* amorphous Al2O3 with 7.2 OH per nm², isopropoxodimethylaluminium adsorbed, 1.11 nm² cell: r2SCAN+rVV10 (remark: includes a surface proton's move; one patch of a glass that a learned potential made; the slab has a lower form) minimum interatomic distance between O of the adsorbed molecule and Al of the substrate surface 1.88 Å, minimum interatomic distance between Al of the adsorbed molecule and O of the substrate surface 1.89 Å, maximum adsorption-induced Al–O bond stretching in the molecule 11 %, net charge of the adsorbed molecule by Bader charge analysis 0.01 e